## alpha-aluminum(III) oxide, Cl_{O}-Y_{Al}, spin-1/2 center with charge 0 and roughly C1 symmetry
DD-PBE0 on HSE06 geometries results
remark: this charge is never the stable one
total net spin on aluminum atoms: 0.10 electrons
total net spin on chlorine atoms: 0.09 electrons
total net spin on oxygen atoms: 0.30 electrons
total net spin on yttrium atoms: 0.51 electrons

## cubic diamond (carbon), Al_{C}-C_{i}, spin-1/2 center with charge 0 and roughly C1 symmetry
PBEsol on HSE06 geometries results
total net spin on aluminum atoms: 0.00 electrons
total net spin on carbon atoms: 1.00 electrons

## wurtzite AlN (space group P63mc), Cr on Al's site, charge -2, spin 5/2, about C3v symmetry
r2SCAN on HSE06 geometries results
total net spin on aluminum atoms: 0.39 electrons
total net spin on chromium atoms: 4.14 electrons
total net spin on nitrogen atoms: 0.48 electrons

## monoclinic ZrO2 (space group P21/c), Al on Zr's site next to Ta on Zr's site, charge +1, spin 1/2, about C1 symmetry
r2SCAN on HSE06 geometries results
remark: a lower, rearranged state exists
total net spin on aluminum atoms: -0.01 electrons
total net spin on oxygen atoms: 1.04 electrons
total net spin on tantalum atoms: 0.00 electrons
total net spin on zirconium atoms: -0.03 electrons

## alpha-quartz silicon(IV) oxide, Al_{Si}-Na_{i}, spin-1/2 center with charge -1 and roughly C1 symmetry
r2SCAN on HSE06 geometries results
remark: this charge is never the stable one
total net spin on aluminum atoms: 0.00 electrons
total net spin on sodium atoms: 0.00 electrons
total net spin on oxygen atoms: 0.43 electrons
total net spin on silicon atoms: 0.56 electrons

## monoclinic hafnium(IV) oxide (space group P21/c, monoclinic), Al_{Hf}-S_{O}, net charge 0, electron spin 1/2, host O site with 3 bonds to Hf averaging 2.08 Å, symmetry close to C1
PBEsol on HSE06 geometries results
remark: this charge is never the stable one
total net spin on aluminum atoms: 0.00 electrons
total net spin on hafnium atoms: 0.06 electrons
total net spin on oxygen atoms: 0.50 electrons
total net spin on sulfur atoms: 0.44 electrons

## rutile TiO2 (space group P42/mnm), Al on Ti's site next to F on O's site, charge +1, spin 1/2, about C1 symmetry
HSE06 hybrid DFT results
total net spin on aluminum atoms: -0.01 electrons
total net spin on fluorine atoms: 0.00 electrons
total net spin on oxygen atoms: 1.05 electrons
total net spin on titanium atoms: -0.04 electrons